Relaxed structures from a DFT study of C on O's site next to Y on Hf's site in HfO2 (P21/c)

They can include metastable forms and reference structures, such as a clean host or a free molecule. Learned potentials proposed many of the starting structures, and made any amorphous part.

A periodic cell (CHf47O95Y, charge +3), relaxed in HSE06:
144
Lattice="-4.2463 10.3485 -5.2284 4.2463 10.3485 5.2284 11.134 -5.1742 -5.2284" pbc="T T T"
Y 7.708 7.708 -8.934
O 6.124 6.457 -7.841
O 6.665 3.937 -7.728
O 6.616 9.174 -7.703
C 8.807 5.701 -7.493
O 8.488 1.894 -6.959
O 3.349 6.936 -7.026
Hf 5.072 2.77 -6.78
O 9.262 4.762 -6.751
Hf -0.003 8.003 -6.755
Hf 5.042 8.042 -6.755
Hf 7.321 0.244 -6.319
Hf 2.214 5.39 -6.334
Hf 2.23 10.602 -6.347
Hf 7.332 10.572 -6.305
Hf 6.954 5.403 -6.233
O 9.032 -0.822 -6.083
O 3.972 4.329 -6.032
O 9.031 9.353 -6.015
O 3.932 9.549 -6.042
O -1.193 9.58 -5.942
O 10.922 1.362 -5.365
O 5.778 11.705 -5.36
O 5.745 1.361 -5.333
O 0.648 6.505 -5.339
O 5.63 6.569 -5.26
O 10.885 6.569 -5.332
O 0.627 11.651 -5.311
O 10.899 11.694 -5.34
O 11.162 3.893 -5.186
O 1.205 8.985 -5.158
O 6.224 3.868 -5.087
O 6.239 9.036 -5.109
O 8.105 6.125 -4.668
O 8.055 0.905 -4.435
O 2.924 5.986 -4.406
O 2.952 11.228 -4.431
O 8.104 11.23 -4.449
Hf 9.754 -0.158 -4.167
Hf 4.606 4.936 -4.063
Hf 9.826 5.087 -4.087
Hf -0.233 10.041 -4.131
Hf 9.802 10.14 -4.135
Hf 4.679 10.151 -4.137
Hf 9.807 15.31 -4.141
Hf 6.891 2.396 -3.689
Hf 11.996 2.386 -3.727
Hf 1.836 7.516 -3.713
Hf 6.891 7.58 -3.682
Hf 12.062 7.582 -3.671
Hf 1.828 12.737 -3.697
Hf 6.897 12.728 -3.723
Hf 12.064 12.737 -3.715
O -1.458 8.441 -3.573
O 8.603 3.565 -3.518
O -2.096 10.956 -3.516
O 8.607 -1.689 -3.438
O 3.464 3.431 -3.365
O 3.531 8.611 -3.44
O 8.606 8.659 -3.391
O 3.526 13.819 -3.416
O 8.624 13.803 -3.435
O -1.504 13.749 -3.303
O 10.434 1.313 -2.76
O 5.322 1.275 -2.711
O 0.226 6.422 -2.711
O 5.336 6.421 -2.701
O 10.467 6.449 -2.715
O 0.277 11.607 -2.696
O 5.332 11.608 -2.735
O 10.482 11.605 -2.727
O 5.305 16.805 -2.728
O 5.803 -1.227 -2.518
O 0.694 3.916 -2.516
O 5.781 3.911 -2.478
O 10.939 3.96 -2.525
O 0.776 9.079 -2.529
O 5.82 9.085 -2.497
O 10.927 9.096 -2.506
O 0.788 14.313 -2.456
O 5.837 14.282 -2.517
O 7.69 6.825 -1.883
O 12.756 1.698 -1.84
O 7.659 1.757 -1.841
O 2.54 6.868 -1.818
O 12.785 6.905 -1.799
O 7.637 12.046 -1.832
O 2.539 12.087 -1.784
O 2.511 17.309 -1.782
O 2.459 1.707 -1.702
Hf 9.382 2.832 -1.552
Hf -0.81 7.885 -1.641
Hf -0.88 2.82 -1.532
Hf 4.213 2.773 -1.49
Hf 4.246 7.961 -1.525
Hf 9.354 7.999 -1.517
Hf 4.264 13.16 -1.527
Hf -0.671 13.271 -1.484
Hf 1.352 5.372 -1.076
Hf 6.465 5.378 -1.083
Hf 11.613 5.398 -1.066
Hf 1.355 10.586 -1.084
Hf 6.448 10.559 -1.076
Hf 1.396 15.797 -1.059
O 8.188 4.302 -0.806
O 13.335 4.304 -0.792
O 3.028 9.459 -0.813
O 8.148 9.45 -0.769
O 3.097 14.686 -0.805
O 3.035 4.266 -0.744
O -0.102 1.271 -0.123
O 4.891 6.491 -0.105
O 10.039 6.525 -0.111
O 4.875 11.668 -0.118
O 0.152 3.924 0.035
O 5.367 3.83 0.133
O 10.511 3.859 0.093
O 5.351 9.006 0.105
O 10.49 9.053 0.101
O 0.29 14.243 0.123
O 5.393 14.171 0.103
O 0.295 19.378 0.116
O 2.059 6.021 0.826
O 7.224 6.074 0.789
O 12.361 6.07 0.809
O 2.032 11.198 0.809
O 7.19 11.233 0.814
O 2.058 16.341 0.866
Hf 3.803 4.968 1.101
Hf 8.937 4.975 1.077
Hf 3.766 10.125 1.056
Hf 8.913 10.153 1.092
Hf 3.826 15.302 1.072
Hf 6.03 7.545 1.512
Hf 11.135 7.57 1.517
Hf 5.996 12.713 1.537
O 2.575 8.632 1.796
O 2.655 13.783 1.802
O 7.707 8.688 1.86
O 4.46 6.44 2.504
O 4.432 11.584 2.476
O 4.887 9.077 2.686
Hf 3.321 7.941 3.685
Hf 5.518 10.466 4.017

A periodic cell (CHf47O95Y, charge +2, net moment 1 μB), relaxed in HSE06:
144
Lattice="-4.2463 10.3485 -5.2284 4.2463 10.3485 5.2284 11.134 -5.1742 -5.2284" pbc="T T T"
Y 7.725 7.672 -8.93
O 6.153 6.422 -7.844
O 6.661 3.905 -7.739
O 6.612 9.154 -7.699
C 9.01 5.991 -7.326
O 3.358 6.911 -7.029
O 8.472 1.869 -6.949
Hf 5.076 2.765 -6.776
Hf -0.021 8 -6.736
Hf 5.057 8.012 -6.746
O 9.196 4.82 -6.568
Hf 7.315 0.228 -6.316
Hf 2.209 5.385 -6.324
Hf 7.061 5.368 -6.277
Hf 2.217 10.589 -6.331
Hf 7.325 10.561 -6.308
O 9.023 -0.843 -6.076
O 3.95 4.304 -6.025
O 9.007 9.343 -6.017
O 3.92 9.517 -6.038
O -1.221 9.572 -5.927
O 11.016 -3.914 -5.36
O 10.902 1.354 -5.358
O 5.77 11.696 -5.363
O 5.74 1.346 -5.331
O 0.639 6.501 -5.33
O 5.675 6.536 -5.283
O 10.929 6.547 -5.313
O 0.617 11.655 -5.312
O 10.888 11.675 -5.343
O 6.236 3.851 -5.109
O 1.166 8.992 -5.139
O 6.228 9.025 -5.103
O 8.087 6.113 -4.582
O 8.098 11.222 -4.451
O 8.046 0.875 -4.426
O 2.933 6.003 -4.41
O 2.958 11.233 -4.441
Hf 9.756 -0.18 -4.162
Hf 4.625 4.938 -4.092
Hf 9.816 5.075 -4.131
Hf -0.305 10.068 -4.093
Hf 4.67 10.143 -4.138
Hf 9.798 10.121 -4.141
Hf 9.81 15.299 -4.14
Hf 6.891 2.384 -3.696
Hf 11.992 2.38 -3.727
Hf 1.811 7.523 -3.705
Hf 6.886 7.563 -3.687
Hf 12.052 7.566 -3.68
Hf 1.822 12.738 -3.695
Hf 6.897 12.717 -3.723
Hf 12.052 12.727 -3.707
O 8.615 3.527 -3.534
O -1.488 8.445 -3.528
O 8.61 -1.714 -3.433
O 3.47 3.431 -3.375
O 3.511 8.617 -3.431
O 8.597 8.655 -3.384
O -2.12 10.973 -3.446
O 3.527 13.82 -3.411
O 8.618 13.798 -3.431
O -1.515 13.77 -3.34
O 10.433 1.295 -2.757
O 5.318 1.265 -2.708
O 0.203 6.428 -2.699
O 5.328 6.418 -2.709
O 10.455 6.435 -2.725
O 0.33 11.591 -2.709
O 5.334 11.604 -2.738
O 10.472 11.587 -2.727
O 5.3 16.797 -2.72
O 5.795 -1.243 -2.505
O 0.688 3.915 -2.517
O 5.788 3.909 -2.493
O 10.934 3.947 -2.525
O 0.745 9.081 -2.515
O 5.806 9.085 -2.492
O 10.923 9.082 -2.501
O 0.762 14.277 -2.462
O 5.839 14.277 -2.515
O 7.668 6.841 -1.856
O 7.652 1.745 -1.841
O 12.754 1.687 -1.838
O 2.529 6.87 -1.818
O 12.781 6.889 -1.802
O 7.638 12.034 -1.832
O 2.566 12.069 -1.789
O 2.501 17.284 -1.773
O 2.457 1.705 -1.702
Hf 9.376 2.822 -1.559
Hf -0.845 7.918 -1.609
Hf -0.887 2.812 -1.533
Hf 4.212 2.776 -1.495
Hf 4.243 7.954 -1.526
Hf 9.349 7.986 -1.517
Hf -0.762 13.192 -1.51
Hf 4.266 13.155 -1.525
Hf 1.338 5.375 -1.076
Hf 6.461 5.374 -1.087
Hf 11.606 5.386 -1.074
Hf 1.367 10.582 -1.083
Hf 6.449 10.551 -1.076
Hf 1.366 15.755 -1.062
O 3.037 4.276 -0.763
O 8.187 4.299 -0.813
O 13.326 4.29 -0.792
O 3.037 9.45 -0.807
O 8.149 9.443 -0.762
O 3.085 14.671 -0.798
O 4.894 6.49 -0.109
O 10.036 6.512 -0.111
O 4.886 11.665 -0.118
O 0.152 3.913 0.034
O 5.369 3.83 0.122
O 10.506 3.848 0.093
O 0.075 9.043 0.057
O 5.358 8.998 0.112
O 10.484 9.036 0.11
O 0.258 14.213 0.122
O 5.386 14.172 0.11
O 0.28 19.359 0.109
O 2.057 6.025 0.817
O 7.222 6.063 0.794
O 12.357 6.056 0.808
O 2.062 11.202 0.809
O 7.191 11.225 0.82
O 2.044 16.33 0.864
Hf 3.801 4.959 1.098
Hf 8.938 4.967 1.079
Hf 3.772 10.115 1.06
Hf 8.912 10.141 1.1
Hf 3.81 15.302 1.08
Hf 6.029 7.531 1.52
Hf 11.135 7.555 1.524
Hf 6.002 12.713 1.537
O 2.578 8.624 1.801
O 2.645 13.78 1.808
O 7.698 8.681 1.875
O 4.457 6.426 2.503
O 4.436 11.579 2.474
O 4.886 9.068 2.692
Hf 3.317 7.93 3.689
Hf 5.508 10.464 4.021

A periodic cell (CHf47O95Y, net moment 1 μB), relaxed in HSE06:
144
Lattice="-4.2463 10.3485 -5.2284 4.2463 10.3485 5.2284 11.134 -5.1742 -5.2284" pbc="T T T"
Y 7.766 7.589 -8.894
O 6.126 6.342 -7.896
O 6.646 3.832 -7.771
O 6.612 9.165 -7.683
O 8.523 1.68 -7.064
O 3.389 6.889 -7.037
Hf 5.061 2.756 -6.768
Hf 0.006 7.981 -6.755
Hf 5.113 7.973 -6.743
Hf 7.14 5.252 -6.366
Hf 7.327 0.206 -6.318
Hf 2.217 5.391 -6.319
C 8.495 6.909 -6.259
Hf 2.211 10.567 -6.317
Hf 7.344 10.594 -6.316
O 9.005 -0.901 -6.01
O 3.938 4.296 -6.019
O 8.991 4.255 -6.015
O -1.182 9.448 -6.024
O 3.916 9.465 -6.021
O 9.112 9.579 -6.035
O 10.851 -3.884 -5.382
O 5.756 11.697 -5.354
O 5.75 1.322 -5.345
O 10.896 1.359 -5.346
O 0.65 6.504 -5.345
O 5.752 6.484 -5.27
O 10.998 6.51 -5.328
O 0.644 11.678 -5.336
O 10.916 11.687 -5.338
O 6.211 3.828 -5.074
O 1.14 9.016 -5.116
O 6.229 9.038 -5.109
O 8.329 6.424 -4.891
O 8.084 0.917 -4.445
O 2.945 6.048 -4.42
O -2.16 11.129 -4.396
O 2.963 11.245 -4.446
O 8.07 11.246 -4.426
Hf 9.849 4.956 -4.2
Hf 9.778 15.296 -4.171
Hf 9.781 -0.199 -4.142
Hf 4.635 4.957 -4.106
Hf -0.449 10.134 -4.135
Hf 4.652 10.144 -4.149
Hf 9.787 10.156 -4.14
Hf 6.887 2.371 -3.688
Hf 12.036 2.372 -3.707
Hf 12.06 7.541 -3.691
Hf 1.766 7.551 -3.694
Hf 6.857 7.607 -3.71
Hf 1.779 12.739 -3.698
Hf 6.871 12.725 -3.715
Hf 12.032 12.702 -3.713
O 8.614 -1.717 -3.406
O 3.47 3.461 -3.385
O 8.541 3.609 -3.398
O -1.63 8.612 -3.414
O 3.488 8.643 -3.403
O 8.575 8.691 -3.402
O 3.508 13.822 -3.407
O 8.577 13.81 -3.412
O -1.519 13.81 -3.285
O 10.454 6.429 -2.765
O 5.328 1.256 -2.726
O 10.442 1.304 -2.749
O 0.208 6.426 -2.725
O 5.324 6.438 -2.712
O 0.222 11.622 -2.709
O 5.322 11.587 -2.73
O 10.442 11.589 -2.727
O 5.336 16.777 -2.74
O 5.81 -1.253 -2.505
O 0.691 3.911 -2.501
O 5.78 3.919 -2.484
O 10.92 3.931 -2.532
O 0.679 9.091 -2.489
O 5.82 9.063 -2.508
O 10.915 9.075 -2.5
O 0.817 14.322 -2.506
O 5.816 14.265 -2.5
O 7.724 6.744 -2.003
O 2.518 1.694 -1.802
O 7.66 1.707 -1.841
O 12.758 1.737 -1.823
O 2.523 6.875 -1.809
O 12.766 6.88 -1.82
O 7.626 12.03 -1.827
O 2.547 12.055 -1.826
O 2.549 17.221 -1.842
Hf 9.36 7.965 -1.558
Hf -0.89 2.803 -1.512
Hf 4.218 2.796 -1.506
Hf 9.356 2.827 -1.545
Hf -0.918 7.977 -1.537
Hf 4.222 7.961 -1.518
Hf 4.248 13.155 -1.524
Hf -0.774 13.227 -1.442
Hf 1.339 0.204 -1.053
Hf 1.319 5.381 -1.076
Hf 6.459 5.383 -1.095
Hf 11.58 5.392 -1.105
Hf 6.45 10.545 -1.08
Hf 1.371 10.571 -1.099
Hf 1.375 15.764 -1.084
O 3.025 4.268 -0.751
O 8.147 4.267 -0.77
O 13.276 4.279 -0.809
O 8.142 9.408 -0.784
O 3.063 9.464 -0.793
O 3.073 14.64 -0.783
O 4.9 6.503 -0.111
O 10.009 6.506 -0.141
O 4.898 11.672 -0.116
O 5.365 3.846 0.113
O 0.179 3.906 0.067
O 10.481 3.852 0.095
O 0.225 9.041 0.112
O 5.372 9.013 0.112
O 10.481 9.016 0.112
O 0.272 14.216 0.139
O 5.384 14.183 0.117
O 0.226 19.352 0.105
O 7.239 6.106 0.741
O 2.072 6.035 0.816
O 12.314 6.047 0.784
O 2.123 11.232 0.8
O 7.214 11.228 0.784
O 2.109 16.405 0.792
Hf 3.803 4.951 1.116
Hf 8.92 4.964 1.077
Hf 3.809 10.135 1.099
Hf 8.917 10.122 1.086
Hf 3.815 15.302 1.094
Hf 11.149 7.547 1.52
Hf 6.025 7.553 1.526
Hf 6.014 12.707 1.537
O 2.615 8.641 1.81
O 7.732 8.652 1.83
O 2.618 13.826 1.833
O 4.45 6.449 2.505
O 4.455 11.607 2.497
O 4.933 9.092 2.733
Hf 3.359 7.976 3.696

A periodic cell (CHf47O95Y, charge +3), relaxed in DD-r2SCAN (22% exact exchange):
144
Lattice="-4.2408 10.328 -5.2028 4.2408 10.328 5.2028 11.0645 -5.164 -5.2028" pbc="T T T"
Y 7.65 7.688 -8.898
O 6.073 6.434 -7.798
O 6.615 3.927 -7.693
O 6.563 9.155 -7.667
C 8.765 5.715 -7.466
O 3.297 6.936 -6.971
O 8.409 1.906 -6.905
Hf 5.027 2.758 -6.744
O 9.19 4.76 -6.727
Hf -0.024 7.977 -6.719
Hf 4.998 8.018 -6.719
Hf 7.264 0.236 -6.287
Hf 2.181 5.372 -6.301
Hf 7.272 10.546 -6.275
Hf 2.198 10.573 -6.316
Hf 6.906 5.382 -6.201
O 8.981 -0.803 -6.072
O 3.946 4.337 -6.017
O 8.971 9.341 -6
O 3.909 9.546 -6.03
O -1.197 9.567 -5.926
O 10.945 -3.901 -5.322
O 5.692 1.357 -5.301
O 10.842 1.359 -5.332
O 0.621 6.491 -5.307
O 10.808 6.553 -5.302
O 0.603 11.627 -5.281
O 5.723 11.679 -5.327
O 10.82 11.668 -5.308
O 5.585 6.548 -5.231
O 6.179 3.854 -5.065
O 1.187 8.963 -5.136
O 6.196 9.01 -5.086
O 8.046 6.1 -4.635
O 7.986 0.878 -4.394
O 2.878 5.949 -4.363
O 2.906 11.179 -4.388
O 8.035 11.187 -4.41
Hf 9.695 -0.16 -4.144
Hf 9.766 5.074 -4.065
Hf -0.246 10.02 -4.113
Hf 4.642 10.13 -4.114
Hf 9.74 10.119 -4.112
Hf 9.746 15.28 -4.119
Hf 4.569 4.925 -4.041
Hf 6.842 2.39 -3.67
Hf 11.923 2.38 -3.709
Hf 1.812 7.501 -3.694
Hf 6.843 7.564 -3.664
Hf 11.988 7.566 -3.654
Hf 1.802 12.711 -3.678
Hf 6.848 12.702 -3.702
Hf 11.989 12.712 -3.694
O -1.458 8.411 -3.564
O 8.557 3.54 -3.513
O -2.112 10.916 -3.523
O 8.569 -1.713 -3.437
O 3.449 3.398 -3.365
O 3.516 8.569 -3.441
O 8.563 8.621 -3.387
O 3.509 13.766 -3.415
O 8.583 13.752 -3.434
O -1.491 13.702 -3.308
O 5.28 1.267 -2.692
O 10.365 1.305 -2.741
O 0.207 6.403 -2.692
O 5.293 6.403 -2.683
O 10.399 6.431 -2.695
O 0.256 11.574 -2.679
O 5.288 11.58 -2.714
O 10.414 11.578 -2.707
O 5.264 16.765 -2.708
O 5.772 -1.227 -2.508
O 0.687 3.908 -2.508
O 5.748 3.902 -2.469
O 10.882 3.948 -2.516
O 0.764 9.059 -2.518
O 5.786 9.066 -2.487
O 10.869 9.077 -2.497
O 5.803 14.252 -2.508
O 0.778 14.281 -2.448
O 7.631 6.824 -1.856
O 12.673 1.709 -1.814
O 7.601 1.768 -1.814
O 2.503 6.876 -1.789
O 12.7 6.908 -1.772
O 7.577 12.039 -1.802
O 2.499 12.082 -1.754
O 2.475 17.289 -1.753
O 2.425 1.72 -1.67
Hf -0.818 7.866 -1.627
Hf -0.883 2.807 -1.524
Hf 4.186 2.762 -1.48
Hf 9.33 2.82 -1.541
Hf 4.22 7.94 -1.515
Hf 9.303 7.977 -1.507
Hf 4.235 13.127 -1.518
Hf -0.678 13.233 -1.48
Hf 1.337 5.357 -1.073
Hf 6.425 5.36 -1.076
Hf 11.549 5.381 -1.061
Hf 6.408 10.532 -1.069
Hf 1.341 10.556 -1.078
Hf 1.38 15.757 -1.052
O 3.033 4.281 -0.763
O 8.156 4.309 -0.816
O 13.277 4.31 -0.805
O 8.116 9.447 -0.78
O 3.026 9.461 -0.826
O 3.09 14.675 -0.817
O 4.859 6.478 -0.099
O 9.98 6.509 -0.104
O 4.841 11.645 -0.111
O 0.153 3.913 0.028
O 0.032 9.047 0.036
O 5.345 3.817 0.129
O 10.463 3.845 0.089
O 5.329 8.984 0.103
O 10.443 9.029 0.098
O 5.37 14.137 0.099
O 0.289 14.207 0.118
O 0.297 19.333 0.113
O 2.032 5.984 0.841
O 7.174 6.038 0.806
O 12.284 6.033 0.825
O 2.004 11.148 0.826
O 7.138 11.185 0.832
O 2.033 16.287 0.882
Hf 3.787 4.96 1.096
Hf 8.895 4.964 1.075
Hf 3.749 10.105 1.055
Hf 8.872 10.132 1.089
Hf 3.807 15.273 1.07
Hf 6 7.53 1.508
Hf 11.081 7.554 1.511
Hf 5.966 12.688 1.53
O 2.58 8.59 1.769
O 7.687 8.645 1.836
O 2.659 13.729 1.774
O 4.437 6.421 2.498
O 4.409 11.557 2.472
O 4.874 9.058 2.671
Hf 3.315 7.92 3.67
Hf 5.501 10.442 4.002

A periodic cell (CHf47O95Y, charge +2, net moment 1 μB), relaxed in DD-r2SCAN (22% exact exchange):
144
Lattice="-4.2408 10.328 -5.2028 4.2408 10.328 5.2028 11.0645 -5.164 -5.2028" pbc="T T T"
Y 7.667 7.661 -8.895
O 6.099 6.412 -7.803
O 6.612 3.904 -7.704
O 6.564 9.143 -7.665
C 8.945 5.98 -7.293
O 3.309 6.922 -6.975
O 8.399 1.887 -6.898
Hf 5.034 2.762 -6.741
Hf -0.037 7.985 -6.7
Hf 5.016 7.997 -6.712
O 9.137 4.807 -6.533
Hf 7.262 0.229 -6.286
Hf 2.18 5.377 -6.293
Hf 7.27 10.543 -6.278
Hf 2.189 10.569 -6.301
Hf 7.008 5.356 -6.243
O 8.977 -0.815 -6.065
O 3.928 4.321 -6.012
O 8.956 9.34 -6.004
O 3.901 9.523 -6.026
O -1.222 9.569 -5.909
O 10.933 -3.903 -5.331
O 5.691 1.35 -5.3
O 10.826 1.36 -5.326
O 0.617 6.496 -5.299
O 5.629 6.527 -5.252
O 10.855 6.541 -5.286
O 0.597 11.639 -5.282
O 5.721 11.678 -5.33
O 10.814 11.659 -5.311
O 6.193 3.844 -5.085
O 1.153 8.98 -5.117
O 6.19 9.008 -5.082
O 8.029 6.094 -4.55
O 7.981 0.859 -4.386
O 2.89 5.975 -4.367
O 2.919 11.194 -4.399
O 8.033 11.187 -4.413
Hf 9.7 -0.172 -4.14
Hf 4.591 4.935 -4.068
Hf 9.759 5.069 -4.111
Hf -0.314 10.058 -4.075
Hf 4.639 10.13 -4.116
Hf 9.741 10.109 -4.12
Hf 9.751 15.278 -4.118
Hf 6.846 2.385 -3.677
Hf 11.923 2.383 -3.709
Hf 1.79 7.517 -3.686
Hf 6.841 7.556 -3.668
Hf 11.982 7.559 -3.663
Hf 1.803 12.72 -3.678
Hf 6.851 12.7 -3.704
Hf 11.982 12.711 -3.687
O 8.574 3.509 -3.531
O -1.483 8.425 -3.519
O 8.575 -1.727 -3.434
O 3.458 3.408 -3.374
O 3.5 8.585 -3.433
O 8.559 8.626 -3.382
O -2.131 10.941 -3.439
O 3.516 13.777 -3.411
O 8.58 13.756 -3.431
O -1.494 13.725 -3.345
O 5.279 1.265 -2.69
O 10.369 1.296 -2.738
O 0.19 6.419 -2.681
O 5.289 6.408 -2.69
O 10.391 6.426 -2.707
O 0.317 11.572 -2.693
O 5.294 11.584 -2.717
O 10.407 11.568 -2.708
O 5.262 16.767 -2.701
O 5.768 -1.233 -2.496
O 0.685 3.916 -2.509
O 5.759 3.908 -2.483
O 10.88 3.944 -2.517
O 0.738 9.07 -2.506
O 5.777 9.074 -2.483
O 10.87 9.072 -2.494
O 0.76 14.258 -2.454
O 5.81 14.256 -2.506
O 12.675 1.707 -1.811
O 7.598 1.765 -1.814
O 7.613 6.849 -1.83
O 2.496 6.887 -1.789
O 12.699 6.901 -1.775
O 7.582 12.035 -1.804
O 2.532 12.074 -1.759
O 2.427 1.727 -1.671
O 2.47 17.276 -1.745
Hf -0.849 7.91 -1.595
Hf -0.885 2.808 -1.525
Hf 4.19 2.773 -1.486
Hf 9.328 2.818 -1.548
Hf 4.221 7.942 -1.517
Hf 9.302 7.973 -1.509
Hf 4.242 13.132 -1.516
Hf -0.754 13.168 -1.506
Hf 1.253 0.12 -1.197
Hf 1.327 5.369 -1.073
Hf 6.426 5.364 -1.08
Hf 11.545 5.378 -1.07
Hf 6.413 10.532 -1.07
Hf 1.357 10.561 -1.077
Hf 1.357 15.728 -1.056
O 3.038 4.298 -0.78
O 8.159 4.314 -0.823
O 13.272 4.306 -0.807
O 8.121 9.449 -0.774
O 3.04 9.461 -0.821
O 3.084 14.67 -0.81
O 4.866 6.485 -0.102
O 9.981 6.506 -0.105
O 4.856 11.65 -0.11
O 0.157 3.91 0.027
O 5.351 3.826 0.118
O 10.461 3.842 0.089
O 0.088 9.032 0.054
O 5.34 8.984 0.108
O 10.441 9.021 0.106
O 5.367 14.148 0.105
O 0.265 14.188 0.116
O 0.286 19.325 0.106
O 2.035 5.995 0.832
O 7.176 6.037 0.81
O 12.283 6.029 0.822
O 2.038 11.161 0.826
O 7.144 11.188 0.837
O 2.024 16.287 0.88
Hf 3.789 4.96 1.092
Hf 8.9 4.966 1.076
Hf 3.76 10.104 1.058
Hf 8.874 10.129 1.096
Hf 3.797 15.282 1.078
Hf 6.003 7.525 1.514
Hf 11.085 7.549 1.517
Hf 5.975 12.697 1.53
O 2.588 8.59 1.773
O 2.653 13.737 1.779
O 7.682 8.65 1.851
O 4.437 6.417 2.497
O 4.417 11.562 2.469
O 4.878 9.059 2.676
Hf 3.316 7.918 3.673

A periodic cell (CHf47O95Y, net moment 1 μB), relaxed in DD-r2SCAN (22% exact exchange):
144
Lattice="-4.2408 10.328 -5.2028 4.2408 10.328 5.2028 11.0645 -5.164 -5.2028" pbc="T T T"
Y 7.7 7.577 -8.855
O 6.065 6.329 -7.851
O 6.596 3.828 -7.736
O 6.561 9.151 -7.646
O 8.445 1.7 -7.009
O 3.337 6.897 -6.983
Hf 5.017 2.75 -6.732
Hf -0.013 7.964 -6.718
Hf 5.068 7.955 -6.707
Hf 7.269 0.205 -6.286
Hf 7.09 5.242 -6.334
Hf 2.184 5.378 -6.286
Hf 2.179 10.543 -6.283
Hf 7.288 10.571 -6.284
C 8.418 6.918 -6.205
O 8.956 -0.876 -5.998
O 3.913 4.308 -6.004
O 8.943 4.269 -6.006
O -1.178 9.457 -6.012
O 3.891 9.467 -6.005
O 9.066 9.583 -6.025
O 10.774 -3.873 -5.35
O 5.697 1.323 -5.31
O 10.819 1.359 -5.313
O 0.624 6.495 -5.31
O 10.922 6.5 -5.297
O 0.618 11.658 -5.302
O 5.704 11.677 -5.32
O 10.839 11.668 -5.304
O 5.701 6.473 -5.239
O 6.17 3.821 -5.053
O 1.125 8.997 -5.093
O 6.188 9.019 -5.085
O 8.261 6.394 -4.842
O 8.016 0.899 -4.404
O 2.901 6.017 -4.377
O -2.181 11.08 -4.35
O 2.92 11.203 -4.402
O 8.003 11.204 -4.386
Hf 9.79 4.951 -4.177
Hf 9.721 -0.193 -4.119
Hf 4.6 4.951 -4.082
Hf -0.457 10.119 -4.111
Hf 4.619 10.128 -4.125
Hf 9.728 10.14 -4.119
Hf 9.718 15.27 -4.147
Hf 6.837 2.371 -3.667
Hf 11.963 2.372 -3.688
Hf 1.744 7.541 -3.674
Hf 11.987 7.531 -3.671
Hf 6.813 7.593 -3.692
Hf 1.758 12.718 -3.677
Hf 6.824 12.704 -3.695
Hf 11.961 12.682 -3.693
O 8.575 -1.731 -3.405
O 3.457 3.433 -3.384
O 8.495 3.592 -3.393
O -1.614 8.571 -3.417
O 3.475 8.606 -3.402
O 8.535 8.66 -3.398
O 3.493 13.776 -3.404
O 8.538 13.765 -3.41
O -1.506 13.761 -3.284
O 5.285 1.253 -2.704
O 10.374 1.302 -2.73
O 0.192 6.412 -2.704
O 5.284 6.424 -2.692
O 10.387 6.415 -2.745
O 0.205 11.597 -2.688
O 5.28 11.565 -2.709
O 10.375 11.566 -2.706
O 5.294 16.744 -2.718
O 5.78 -1.246 -2.495
O 0.686 3.908 -2.492
O 5.749 3.914 -2.473
O 10.864 3.927 -2.522
O 0.674 9.077 -2.48
O 5.788 9.051 -2.495
O 10.861 9.061 -2.491
O 5.785 14.241 -2.491
O 0.809 14.298 -2.494
O 7.668 6.748 -1.972
O 2.482 1.715 -1.768
O 7.602 1.722 -1.813
O 12.672 1.758 -1.794
O 2.489 6.886 -1.778
O 12.682 6.889 -1.79
O 7.568 12.029 -1.797
O 2.512 12.055 -1.793
O 2.514 17.212 -1.807
Hf -0.891 2.796 -1.503
Hf 4.193 2.789 -1.495
Hf 9.306 2.82 -1.534
Hf 4.198 7.945 -1.507
Hf 9.311 7.949 -1.548
Hf -0.916 7.958 -1.529
Hf 4.223 13.127 -1.513
Hf -0.773 13.196 -1.434
Hf 1.307 5.37 -1.069
Hf 6.42 5.37 -1.085
Hf 11.517 5.38 -1.097
Hf 1.358 10.548 -1.091
Hf 6.412 10.523 -1.072
Hf 1.362 15.731 -1.075
Hf 1.325 0.2 -1.047
O 3.022 4.283 -0.763
O 8.116 4.277 -0.776
O 13.222 4.293 -0.821
O 8.111 9.409 -0.793
O 3.062 9.47 -0.806
O 3.071 14.636 -0.795
O 4.867 6.493 -0.102
O 9.952 6.497 -0.132
O 4.865 11.653 -0.108
O 5.344 3.837 0.112
O 10.436 3.844 0.092
O 0.18 3.9 0.062
O 0.229 9.022 0.108
O 5.352 8.993 0.111
O 10.435 8.998 0.109
O 0.276 14.186 0.135
O 5.364 14.154 0.113
O 0.23 19.313 0.102
O 2.046 6.002 0.835
O 12.24 6.016 0.801
O 7.19 6.075 0.761
O 2.096 11.187 0.819
O 7.164 11.187 0.803
O 2.083 16.349 0.812
Hf 3.787 4.946 1.115
Hf 8.88 4.959 1.076
Hf 3.795 10.119 1.097
Hf 8.876 10.106 1.085
Hf 3.8 15.277 1.091
Hf 5.996 7.542 1.524
Hf 11.097 7.536 1.514
Hf 5.985 12.687 1.532
O 2.622 8.602 1.783
O 7.712 8.615 1.807
O 2.626 13.776 1.806
O 4.427 6.435 2.501
O 4.433 11.582 2.492
O 4.921 9.078 2.718
Hf 3.352 7.958 3.682
